Task: estimate the DFT (PBEsol) result for MgZnAl4S8 (F-43m) (remark: doubtful).
Answer: hole effective mass mh* harmonically averaged over directions 0.694 m_e

Q: What does DFT (PBE) give for NbCoPb (F-43m) (remark: doubtful)?
A: The hole effective mass mh* harmonically averaged over directions is 1.358 m_e.

Q: What does PBE+D3 give for Si₃As₃N (P6₃/m) (remark: doubtful: the gap is so narrow that the bands may be inverted)?
A: The hole effective mass mh* harmonically averaged over directions is 0.332 m_e.

Task: estimate the PBE+D3(BJ) result for Mo₃SSe₅ (Cm).
Answer: hole effective mass mh* harmonically averaged over directions 0.864 m_e

Task: estimate the DFT (r2SCAN) result for Rb₂KAsCl₆ (Fm3̄m).
Answer: hole effective mass mh* harmonically averaged over directions 1.646 m_e

Q: What does vdW-DF2 give for Sn4Se5S3 (Cm)?
A: The hole effective mass mh* harmonically averaged over directions is 0.720 m_e.

Q: What does mBJ give for ordered Sn₀.₂₅Si₀.₇₅O₂ (C2/m)?
A: The hole effective mass mh* harmonically averaged over directions is 1.583 m_e.

Task: estimate the DFT (PBEsol) result for ZnCdRh₄O₈ (F4̄3m) (remark: doubtful).
Answer: hole effective mass mh* harmonically averaged over directions 2.106 m_e

Task: estimate the DFT-LDA result for a two-dimensional crystal of beta-ZrNCl (layer count 3).
Answer: hole effective mass mh* harmonically averaged over directions 1.280 m_e

Q: What does PBE+D3 give for Bi₄S₄Br₃Cl (Pm)?
A: The hole effective mass mh* harmonically averaged over directions is 0.820 m_e.

Q: What does r2SCAN+rVV10+SOC give for a two-dimensional crystal of SnPtS₂Se₂ (C2/m) (layer count 3)?
A: The hole effective mass mh* harmonically averaged over directions is 0.334 m_e.

Q: What does DFT-LDA give for ordered SnSe₀.₆₂₅S₀.₃₇₅ (Cm)?
A: The hole effective mass mh* harmonically averaged over directions is 0.292 m_e.

Task: estimate the DFT (PBE) result for ordered Sr₀.₅Ca₀.₅Br₂ (R3̄m).
Answer: hole effective mass mh* harmonically averaged over directions 0.836 m_e

Q: What does PBE+D4 give for a two-dimensional crystal of ordered GaTe₀.₅Se₀.₅ (P3̄m1) (layer count 2)?
A: The hole effective mass mh* harmonically averaged over directions is 1.067 m_e.

Q: What does PBE+D3(BJ) give for a two-dimensional crystal of Sn₂Ge₂SeS₇?
A: The hole effective mass mh* harmonically averaged over directions is 0.404 m_e.

Q: What does DFT (PBE) give for InGa2Al3P6 (P1)?
A: The hole effective mass mh* harmonically averaged over directions is 0.279 m_e.